At the BEEF-vdW level, Bi replacing Ge (Bi_Ge) in SrMg6Ge2 [No. 123] (1 in 8) shows a density of states within about 0.4 eV of the Fermi energy of 0.355 states/eV per atom. At the PET-OMat-S (machine-learned potential) level, a neutral vacant Pb site (Va_Pb) in Cs2MgPb [No. 63] (32-atom cell, from the pure elements) shows a formation energy E_f of 1.44 eV. At the PBEsol level, Se replacing P (Se_P) in Rh4SiP [No. 166] (1 in 4) shows a density of states within about 0.4 eV of the Fermi energy of 0.513 states/eV per atom. According to r²SCAN+rVV10, a neutral native Zr interstitial (Zr_i) in Zr2NiAl8 [No. 123] (44-atom cell) has a density of states within about 0.4 eV of the Fermi energy of 0.359 states/eV per atom. According to PBEsol, I substituting for Te in AgBiTe2 [R-3m] (1 in 14) (remark: doubtful) has a density of states within about 0.4 eV of the Fermi energy of 0.230 states/eV per atom. At the MS0 level, a (001) film of NiAu (about 14 Å thick, with Cu for the outermost Au) (remark: doubtful) shows an electron work function of 4.23 eV. According to PBEsol, S replacing O (S_O) (site 1 of 9) in breyite (CaSiO3) [No. 2] (1 in 36) has a cell parameter a of 6.603 Å, a b-axis length of 6.780 Å, a length of lattice vector c of 9.399 Å, an avg. dopant–NN distance of 2.028 Å and a ΔV/V (per-atom volumes) of 2.394 %. At the HSE06 level, a neutral vacant Ga site (Va_Ga) (site 2 of 2) in Mg5ZnGa4 [No. 123] (40-atom cell, from the pure elements) (remark: doubtful: it includes the strain energy of another functional's geometry) shows a formation energy E_f of 0.18 eV. At the PBEsol level, Ga4C3 [No. 12] (remark: doubtful: it relaxed to a cell whose proportions differ from the given one's by over 8%) shows a calculated VBM–CBM gap of 0.20 eV. At the r2SCAN level, RuCo5Al6 [No. 12] shows a density of states within about 0.4 eV of the Fermi energy of 0.269 states/eV per atom. At the LDA level, Zn replacing Cu (Zn_Cu) in Cu2SnTe3 [No. 8] (1 in 10) (remark: doubtful: it includes the strain energy of another functional's geometry) shows a substitution energy of -0.16 eV. At the HSE06 level, HfPd9Bi2 [No. 123] shows a density of states within about 0.4 eV of the Fermi energy of 0.380 states/eV per atom.